| crystal | symmetry | method | remark | result |
|---|---|---|---|---|
| ZnIrCl$_6$ | R$\bar{3}$ | DFT (r2SCAN) | - | V/N 21.0 Å³ per atom |
| V$_2$NbCo$_3$ | P4/mmm | HSEsol | doubtful: it relaxed to a cell whose proportions differ from the given one's by over 8%; without LO-TO splitting | maximum zone-center phonon frequency (no LO-TO splitting) 312 1/cm |